DFT results

| formula | case | theory | remark | E_seg^FS (substitutional site in bulk Mo → most stable site on either fracture surface, negative = bound) [eV] |
|---|---|---|---|---|
| P at the Σ3 (112)[1-10] symmetric tilt grain boundary in bcc Mo | one solute atom per 0.73 nm² | r2SCAN | not checked against measurements | -2.65 |